Formula, Symmetry, Theory, Total magnetic moment per atom [Bohr magnetons per atom]
Ga₉Sr₂Li₈, R3, DFT (r2SCAN), 0.00
CsPdBr3, P63/mmc, r²SCAN+rVV10, 0.00